DFT results

Fr₆Te₂SeS (space group #143) | HSE06 (remark: doubtful: it includes the strain energy of another functional's geometry) | alloy formation enthalpy from the P-6 parent compounds Fr₃TeSe and Fr₃TeS: 2.649 meV per atom